Calculated properties

formula; case; functional; Bader charge of S (ground state) [e]; change in the Bader charge of S (from the perfect crystal) [e]
2H-S2W; vacancy–carbon defect pair (V_{W}–C_{S}), 2H polytype, at the measured lattice, charge 0, atom: S with 1 C at 1.80 Å and 2 W at 2.44 to 2.49 Å, 1.6 Å from the defect; DFT-r2SCAN; -0.19; 0.50